We ran r²SCAN on orthorhombic Zn₅Mg₁₃Y₅ (Cmcm, #63) and found that its g(EF) is 0.47 per eV per atom. We ran r2SCAN+rVV10 on monoclinic Am₂RbCl₈ (C2/m, #12) and found that its mean Bader effective charge QB of Rb is 0.88 e, its mean Bader effective charge QB of Am is 2.11 e and its mean Bader effective charge QB of Cl is -0.64 e. When monoclinic KRb₃Cs₂Cl₆ (C2/m, #12) is calculated with r2SCAN+rVV10, the energy separation between the two highest valence bands is 0.00 eV. We ran r2SCAN with spin–orbit coupling on triclinic C₄H₉Br₂NO₂Pb₂ (P1̄, #2) and found that its spin splitting of the valence band is 0.00 meV, its valence-band spin-splitting strength αv is 0.00 eV Å, its energy separation of the spin-split conduction bands is 0.00 meV and its linear spin-splitting coefficient of the conduction band is 0.00 eV Å. When orthorhombic Li₃PS₄ (Pmn2₁, #31) is calculated with r²SCAN, the energy separation between the two highest valence bands is 0.18 eV. We ran r2SCAN with spin–orbit coupling on cubic LaBa₂AsO₆ (Fm3̄m, #225) and found that its r2SCAN Eg w/ SOC is 4.53 eV. When monoclinic GaBiTe (Pm, #6) is calculated with r2SCAN shifted to the HSE06 gap with spin–orbit coupling, the refractive index along the b axis at 589 nm is 3.79, the n at 589 nm along the indicatrix axis 32° from the crystallographic c axis is 3.78 and the real part of the refractive index at 589 nm with the electric field 49° off the a axis is 4.00. We ran r²SCAN on K3ReO2(CN)4 (P-1) and found that its EFG tensor eigenvalue Vzz for Re is -33.8 ×10²¹ V/m², its η of the EFG at Re is 0.11, its modulus of the rhenium nuclear quadrupole coupling e²Qq/h is 1583 MHz, its highest Re NQR frequency is 474 MHz, its EFG tensor eigenvalue Vzz for O is -7.09 ×10²¹ V/m² and its η of the EFG at O is 0.03. When monoclinic Zn₂Au₂Pd₃ (C2/m, #12) is calculated with r²SCAN, the density of states at the Fermi energy including spin-orbit interaction is 0.36 per eV per atom. When orthorhombic InCo₅Y₅ (Cmcm, #63) is calculated with r²SCAN, the Y-4d N(EF) per eV per Y atom is 0.44, the Co-3d N(EF) per eV per Co atom is 0.49, the In-5s N(EF) per eV per In atom is 0.021 and the In-5p N(EF) per eV per In atom is 0.47. We ran r²SCAN on trigonal Ta₂Ca₄O₉ (P3̄c1, #165) and found that its basal-plane hole effective mass is 20 mₑ. We ran r²SCAN on tetragonal Al₉CuSc₂ (P4/mmm, #123) and found that its volume is 16 Å^3/atom. When orthorhombic ZnSr₂Ge₃ (Fmmm, #69) is calculated with r²SCAN, the unscreened Drude plasma energy is 3.61 eV, the lowest unscreened intraband plasma energy over electric-field directions is 1.82 eV, the first (lowest) plasmon energy is 12.71 eV, the opaque-surface solar absorptance α_sol is 55 %, the luminous transmittance of a 10 nm thick film is 34 % and the spectral width of the indefinite-permittivity range is 0.00 eV. We ran r2SCAN+rVV10 on rhombohedral In₄MgAgSe₈ (R3m, #160) and found that its mean Bader effective charge QB of Ag is 0.38 e, its mean Bader effective charge QB of Mg is 1.67 e, its mean Bader effective charge QB of In is 1.23 e and its mean Bader effective charge QB of Se is -0.87 e. We ran r2SCAN+rVV10 on triclinic C₁₂H₁₄Cl₄N₂Pt (P1̄, #2) and found that its energy separation between the two highest valence bands is 0.03 eV. We ran r²SCAN on rhombohedral MoTiBa₃O₈ (R3m, #160) and found that its calculated minimum vertical gap between the valence and conduction bands is 3.18 eV. We ran r2SCAN+rVV10 on trigonal Au₂AgK₃Cl₉ (P3̄m1, #164) and found that its distance between the nearest gold and chlorine atoms is 2.50 Å, its distance between the nearest silver and chlorine atoms is 2.55 Å and its distance between the nearest potassium and chlorine atoms is 3.50 Å. We ran r²SCAN on tetragonal Pd₃MnLa₂Sb₄ (P4̄m2, #115) and found that its density of states at the Fermi energy including spin-orbit interaction is 0.29 per eV per atom. When tetragonal Al₉Cu₂Ca (I4₁/amd, #141) is calculated with r²SCAN, the plasma energy is 4.54 eV, the r.m.s. Fermi speed is 5.83 ×10⁵ m/s, the ρ0λ product is 15.3 ×10⁻¹⁶ Ω m², the lowest free-carrier plasma energy is 3.86 eV, the largest principal plasma frequency is 5.65 eV and the resistivity–mean free path product along the best axis is 10.4 ×10⁻¹⁶ Ω m². We ran r²SCAN on cubic Co₃Ge (Pm3̄m, #221) and found that its volume is 12 Å^3/atom. When cubic Pa₃CeK₄O₁₂ (Im3̄m, #229) is calculated with r²SCAN, the unscreened Drude plasma energy is 2.04 eV, the first (lowest) plasmon energy is 0.98 eV, the optical transparency window width ΔE above the plasmon is 2.05 eV, the opaque-surface solar absorptance α_sol is 83 %, the luminous transmittance of a 10 nm thick film is 96 % and the mean interband ε″ (800–2500 nm) is 0.15. When orthorhombic La₃SiO₂N₃ (Fmm2, #42) is calculated with r2SCAN with spin–orbit coupling, the r2SCAN Eg w/ SOC is 1.83 eV. We ran r²SCAN on Sc8C3OSe4 (R-3m) and found that its compression modulus is 122 GPa. When rhombohedral Cu₁₂BaSi₆ (R3̄m, #166) is calculated with r²SCAN, the enthalpy of formation is -0.1 eV atom⁻¹.